Within MACE-MPA-0 (machine-learned potential), PrMn2SiGe in Cmcm is found to have a ΔE_f of -0.54 eV/atom.